Computed values

We ran N12 on PdTeO3 in P21/m (+2% biaxial strain in the (001) plane, other dimensions held) and found that its strong-absorption onset (α = 10 μm⁻¹) is 1.820 eV, its reflectivity at 589 nm is 25.37 %, its real part of the complex refractive index at 589 nm is 2.780, its extinction coefficient at 589 nm is 0.782, its real part of the complex refractive index at 193 nm is 1.757 and its extinction coefficient at 193 nm is 1.442. We ran r²SCAN on LiAgAl2Sn2Se8 in Imm2 (+1.5% [001] uniaxial strain) and found that its strong-absorption onset (α = 10 μm⁻¹) is 2.588 eV, its reflectivity at 589 nm is 25.26 %, its real part of the complex refractive index at 589 nm is 2.978, its extinction coefficient at 589 nm is 0.335, its real part of the complex refractive index at 193 nm is 1.938 and its extinction coefficient at 193 nm is 2.297. In experiments on Mg2SiO4 (olivine), the refractive index is 1.651 (at 589 nm, mean index). When Mg2SiO4 in C2/m is calculated with HSE06, the strong-absorption onset (α = 10 μm⁻¹) is 7.410 eV, the reflectivity at 589 nm is 6.577 %, the real part of the complex refractive index at 589 nm is 1.690, the extinction coefficient at 589 nm is 0.000, the real part of the complex refractive index at 193 nm is 1.921 and the extinction coefficient at 193 nm is 0.040. When In3GaP3As in Cm (same cell size and shape as In3GaP3Sb) is calculated with r²SCAN, the strong-absorption onset (α = 10 μm⁻¹) is 1.975 eV, the reflectivity at 589 nm is 37.01 %, the real part of the complex refractive index at 589 nm is 3.991, the extinction coefficient at 589 nm is 0.660, the real part of the complex refractive index at 193 nm is 1.243 and the extinction coefficient at 193 nm is 2.496.